Simulation summary

[HSE06] wurtzite GaN in P63mc, substitutional Li impurity at the Ga site adjacent to a substitutional Fe impurity at the Ga site, charge -2, spin 5/2, about Cs symmetry, nucleus: Ga with 4 N at 1.93 to 1.96 Å, 3.21 Å from the atom with the most spin, mean of 2 alike: ⁶⁹Ga nuclear quadrupole coupling eQV_zz/h = -5.96 MHz, quadrupolar asymmetry parameter η_Q = 0.42, spin density integrated over the atom's Voronoi cell = 0.009 electrons, PAW-sphere s spin population of the atom = 0.002 electrons, spin-up minus spin-down p occupation in the atom's PAW sphere = 0.004 electrons, d-orbital spin population in the atom's PAW sphere = 0.004 electrons